## Rb2NaCaBr5 (space group Cmc21)
r²SCAN+rVV10 results
calculated electronic band gap: 4.74 eV

## YSc3Zr2N6 (space group C2/m, No. 12)
HSE results
calculated electronic band gap: 0.00 eV

## K2PaF7 (space group C2/c, No. 15)
HSE results
calculated electronic band gap: 6.36 eV

## CaLa6Zn5 (space group Cmmm, No. 65)
r²SCAN results
calculated electronic band gap: 0.00 eV

## LiY(CO3)2 (space group C2/c)
HSE results
calculated electronic band gap: 6.78 eV

## TaCoRuSn (space group F-43m, No. 216)
HSE results
calculated electronic band gap: 0.88 eV

## Cs3B3Se10 (space group P-1, No. 2)
r²SCAN+rVV10 results
calculated electronic band gap: 2.04 eV

## BaYCuTe3 (space group P21/m)
r²SCAN+rVV10 results
calculated electronic band gap: 0.55 eV

## Bi2PdO5 (space group Pnma, No. 62)
HSE results
calculated electronic band gap: 1.00 eV

## C10H8CaF4O6 (space group C2/c, No. 15)
HSE results
calculated electronic band gap: 4.49 eV

## Ni5SnAs (space group P4/mmm, No. 123)
r²SCAN results
calculated electronic band gap: 0.00 eV

## Sc4SeS3 (space group Pm-3m, No. 221)
r²SCAN results
calculated electronic band gap: 0.00 eV

## InPO4·H2O (space group P-1, No. 2)
GW (G0W0 from r²SCAN) results
calculated electronic band gap: 6.87 eV

## YAu2O4 (space group C2/c, No. 15)
HSE results
calculated electronic band gap: 1.87 eV

## Tl2PbNp3O12 (space group C2/m, No. 12)
r²SCAN+U results
calculated electronic band gap: 1.26 eV

## Pd3Au3In (space group R-3m, No. 166)
HSE results
calculated electronic band gap: 0.00 eV

## RbBrF6 (space group R-3)
HSE results
calculated electronic band gap: 5.22 eV

## PtC4N2H16Cl6 (space group Immm)
HSE results
calculated electronic band gap: 3.58 eV

## Cr3TeI6Cl (space group P3m1, No. 156)
HSE results
calculated electronic band gap: 1.63 eV

## Ti3O3N2 (space group Cmcm, No. 63)
HSE results
calculated electronic band gap: 2.73 eV

## Ba2Ca2Bi2O (space group I4/mmm, No. 139)
HSE results
calculated electronic band gap: 0.86 eV

## ZnNiFe4O8 (space group R3m)
r²SCAN+U results
calculated electronic band gap: 1.81 eV
observed: Ni0.5Zn0.5Fe2O4 (alloy, Fd-3m): optical gap 2.02 eV (ceramic, direct, sintered at 700 C)

## Ag2InAlTe4 (space group I-4, No. 82)
GW (G0W0 from r²SCAN) results
calculated electronic band gap: 1.64 eV

## Rh2PdSn2 (space group P4/mbm, No. 127)
HSE results
calculated electronic band gap: 0.00 eV

## C7H4N4O3Zn (space group P21/c)
HSE results
calculated electronic band gap: 4.57 eV

## NaBaNbSe4 (space group P21/m, No. 11)
HSE results
calculated electronic band gap: 2.21 eV

## Li4CrO4 (space group Cmcm, No. 63)
r²SCAN+U results
calculated electronic band gap: 1.77 eV

## Ca2Y3S6 (space group C2/m, No. 12)
r²SCAN results
calculated electronic band gap: 0.00 eV

## YAuO3 (space group P21/m)
HSE results
calculated electronic band gap: 2.67 eV

## AgHg2InTe4 (space group I-42m, No. 121)
GW (G0W0 from HSE06) results
calculated electronic band gap: 0.59 eV

## MgMn2WO6 (space group P21/c)
HSE results
calculated electronic band gap: 3.39 eV

## Sr4GaON3 (space group Pbca)
r²SCAN results
calculated electronic band gap: 1.70 eV